Calculated properties

DFT-PBE predicts that TiAl2SrO6 (space group R32, #155) has a calculated smallest direct gap of 1.940 eV.
DFT-PBEsol gives MnPtAgPb (space group P-42m) a formation energy of 0.13 eV per atom.
DFT-PBE gives HfNi12Ga3 (space group P4/mmm) (+2% biaxial strain in the (001) plane) a magnetic moment of 0.00 μB per atom.
r²SCAN+rVV10 predicts that rock salt lanthanum monotelluride (space group Fm-3m, #225) (+0.75% biaxial strain in the (110) plane) has a density of states within about 0.2 eV of the Fermi level of 0.688 states/eV per atom and a mean Fermi velocity of 6.543 10⁵ m/s.
PBE+D3(BJ) predicts that Bi2Sc2S3 (space group R-3m, #166) (on the lattice of Sc2Bi2Se3) has a density of states within about 0.2 eV of the Fermi level of 0.825 states/eV per atom.
SevenNet-0 (machine-learned potential) gives ZrGeO4 (space group P-4m2) a lowest optical phonon at the zone centre (negative if imaginary) of -140.2 cm⁻¹.
DFT-PBE predicts that Co6MoW (space group P-6m2, #187) has a lattice constant a of 5.103 Å, a lattice constant c of 4.087 Å, a density of 11.41 g/cm³, a mean distance to the nearest neighbour of 2.496 Å, a shortest distance from W to its first shell of neighbours of 2.546 Å and a longest distance from W to its first shell of neighbours of 2.552 Å.
DFT-PBEsol gives FeSi-type ruthenium monosilicide (+2% biaxial strain in the (001) plane) (remark: without LO-TO splitting) a highest zone-center phonon of 442 cm⁻¹.